- thermal ALD of Co on Co(0001) from Co[CH3C(NCH3)2]2, then HCOOH, doses: 10 Pa for 2 s then 100 Pa for 10 s, with 5 s purges, Me-amd: N,N'-dimethylacetamidinate: a mean-field microkinetic model on rev-vdW-DF2 (worse than guessing on published processes) (remark: this model missed its lab check; may miss an oxide, with no Hubbard U; the model has no sink for the precursor's carbon, so any that stays limits growth; saturation is unsure, as dense layers rebuild the surface; self-limited growth) net Co growth per cycle (400 °C) 3.8 atoms/nm²
- thermal atomic layer deposition of CoSi2 on the Co/Si-terminated (110) surface of CoSi2 by sequential exposure to Co(tmeda)Cl2 and SiH3Cl, doses: 10 Pa for 2 s then 100 Pa for 10 s, with 5 s purges, tmeda: tetramethylethylenediamine: a mean-field microkinetic model on rev-vdW-DF2 (worse than guessing on published processes) (remark: this model missed its lab check; growth from the precursor alone may be false; the model has no sink for the precursor's carbon, so any that stays limits growth; some by-products' volatility is assumed; self-limited growth; the amount may depend on the film's assumed reach) net Co growth per cycle (300 °C) 18 atoms/nm², net Si growth per cycle (300 °C) 37 atoms/nm²